{"compound": "KLiSiF6", "space_group": "P312", "method": "r2SCAN", "high-frequency relative permittivity": 1.80}
{"compound": "LiBiCl4", "space_group": "P-1", "method": "r2SCAN", "high-frequency relative permittivity": 4.00}
{"compound": "ThGe2O6", "space_group": "R32", "method": "r2SCAN", "high-frequency relative permittivity": 4.50, "min. optical phonon freq. [1/cm]": 30, "highest Γ-point phonon frequency including LO–TO splitting [1/cm]": 838, "width of the range with a negative dielectric constant within the 770–1250 cm⁻¹ window [1/cm]": 0}
{"compound": "Na2TiS3", "space_group": "C2/m", "method": "r2SCAN", "high-frequency relative permittivity": 7.42}
{"compound": "SnO", "space_group": "Pca21", "method": "r2SCAN", "high-frequency relative permittivity": 6.18}
{"compound": "Cs3NbF8", "space_group": "I-42m", "method": "r2SCAN", "high-frequency relative permittivity": 2.38, "frequency of the lowest Γ-point optical mode [1/cm]": 48, "highest Γ-point phonon frequency including LO–TO splitting [1/cm]": 568, "mean wavenumber of the polar vibrational modes [1/cm]": 72}
{"compound": "Sm3BiO7", "space_group": "Amm2", "method": "r2SCAN", "high-frequency relative permittivity": 4.55, "frequency of the lowest Γ-point optical mode [1/cm]": 44, "highest Γ-point phonon frequency including LO–TO splitting [1/cm]": 730, "mean wavenumber of the polar vibrational modes [1/cm]": 73}
{"compound": "cotunnite (PbCl2)", "method": "r2SCAN", "high-frequency relative permittivity": 4.72, "expt.": "electronic permittivity 4.5 (square of refractive index)"}
{"compound": "RbTaMoO6", "space_group": "C2", "method": "r2SCAN", "high-frequency relative permittivity": 4.37, "min. optical phonon freq. [1/cm]": 11, "highest Γ-point phonon frequency including LO–TO splitting [1/cm]": 961, "largest principal refractive index": 2.14, "largest principal Born effective charge of Mo [e]": 10.63}
{"compound": "tetragonal LiYO2", "space_group": "I41/amd", "method": "r2SCAN", "high-frequency relative permittivity": 3.53, "frequency of the lowest Γ-point optical mode [1/cm]": -57, "highest Γ-point phonon frequency including LO–TO splitting [1/cm]": 697}
{"compound": "LiMgZn3P3", "space_group": "Cm", "method": "r2SCAN", "high-frequency relative permittivity": 9.09}
{"compound": "CsAlO2", "space_group": "Fd-3m", "method": "r2SCAN", "high-frequency relative permittivity": 3.07, "min. optical phonon freq. [1/cm]": 74, "highest Γ-point phonon frequency including LO–TO splitting [1/cm]": 920, "width of the range with a negative dielectric constant within the 770–1250 cm⁻¹ window [1/cm]": 70}